Calculations on Y2WO6 (space group P2/c) with HSE06 yield a theoretical energy gap of 4.9 eV.
With HSE06, we obtain for Cd6Zn(SH)S6Cl (space group Pmn21) a theoretical energy gap of 2.4 eV.
Calculations on monoclinic Cs2LaTh5O11N (space group Pm) with HSE06 yield a theoretical energy gap of 3.1 eV.
Calculations on monoclinic Cd7I12 (space group P2/m) with r²SCAN+rVV10 yield a theoretical energy gap of 2.0 eV.
Calculations on Al2F7 (space group R3m) with HSE06 yield a theoretical energy gap of 6.9 eV.
With r2SCAN, we obtain for hexagonal Tm3Pd2In3 (space group P-62m) (remark: 4f levels left out) a theoretical energy gap of 0.0 eV.
Calculations on orthorhombic BaPb2Hf2S7 (space group Cmc2_1) (start: r²SCAN) with GW (G0W0 from r²SCAN) yield a theoretical energy gap of 2.2 eV.
Calculations on hexagonal MgIn2As2 (space group P6_3/mmc) with HSE06 yield a theoretical energy gap of 0.0 eV.